Computed values

crystal; space group; system; functional; remark; result
InAlGa₂As₃Sb; Cm, monoclinic; biaxial ε_∥ = -1%, (100) plane; HSE06; -; theoretical bandgap energy 1.11 eV
CsRbGa2O4; I-4; -; LDA; -; harmonic average of the effective mass of holes over crystal directions 2.038 m_e
AlPSiSe; P3m1, trigonal; -; r2SCAN+D3(BJ); -; harmonic average of the effective mass of holes over crystal directions 0.449 m_e
Hf2ZrTi3N6; C2/m; +0.8% uniaxial strain along [100]; r2SCAN; without LO-TO splitting; highest optical phonon frequency at Γ 552 cm⁻¹
HfTi₂N₃; Immm, orthorhombic; with the lattice vectors of Ti₂NbN₃; r2SCAN+D3(BJ)-ATM; -; density of states within about 0.2 eV of the Fermi energy 0.383 states/eV per atom
VCuAl2; P4/mmm; on the lattice of VPtAl2; r2SCAN-L; -; theoretical bandgap energy 0.00 eV
Ti₄O₂PSe; P6̄m2, hexagonal; with the lattice vectors of Ti₄C₂PSe; PBEsol; -; density of states within about 0.2 eV of the Fermi energy 0.694 states/eV per atom
KCsSe; F4̄3m, cubic; with the lattice vectors of CsKS; mBEEF; -; theoretical direct gap E_g,dir 3.174 eV
MnSiO₃; R3̄, rhombohedral; with the lattice vectors of MnGeO₃; PBEsol; -; theoretical direct gap E_g,dir 2.319 eV
GaIn₂As₃; P3m1, trigonal; -; LDA; -; average volume per atom 25.7 Å³/atom
SnGeO4; I-4m2; -; PET-OMAD-S (machine-learned potential); -; average volume per atom 12.1 Å³/atom
Sn₂CaK₂S₄; C2/m, monoclinic; biaxial ε_∥ = +1.2%, (100) plane; PBEsol; doubtful; static dielectric constant κ 14.1
GaAlP2; Pmm2; -; r2SCAN; -; "lowest optical-branch frequency at the BZ center (negative for an imaginary mode) 83.41 cm⁻¹; orientation-averaged phonon thermal conductivity at 300 K 40.78 W/(m·K); κ_l,avg (300 K, no isotope scattering) 41.86 W/(m·K)"
Mg₃Cs₂SiAs₄; C222, orthorhombic; -; r2SCAN; doubtful; average electron effective mass 0.28 m_e
WFr₂OCl₅; I4mm, tetragonal; biaxial ε_∥ = +1%, (001) plane; HSE12; -; theoretical bandgap energy 0.00 eV
Ag2ZnSiSe2S2; Pc; -; PET-OMat-S+D3(BJ) (machine-learned potential); -; formation enthalpy -0.43 eV/atom